Calculated properties

1. cubic GaAs, Ga antisite on the As site complexed with a Ga antisite on the As site, spin-1/2 center with charge +1, near-Cs symmetry: DD-PBE0 on HSE06 geometries (remark: the ground state is unsure) total spin population on the As atoms 0.43 electrons, total spin population on the Ga atoms 0.57 electrons